{"compound": "thermal-mode ALD W on W(110) (precursor: W(C6H6)2, co-reactant: CH3CH2OH)", "system": "doses: 10 Pa for 2 s then 100 Pa for 10 s, with 5 s purges", "method": "a mean-field microkinetic model on rev-vdW-DF2 (worse than guessing on published processes)", "remark": "this model missed its lab check; the model has no sink for the precursor's carbon, so any that stays limits growth; no growth of W, with solid C favoured; that may be false, as this functional puts deposition too far uphill", "net W growth per cycle at 200 °C [atoms/nm²]": 0.00, "net W growth per cycle at 300 °C [atoms/nm²]": 0.00, "net W growth per cycle at 400 °C [atoms/nm²]": 0.00}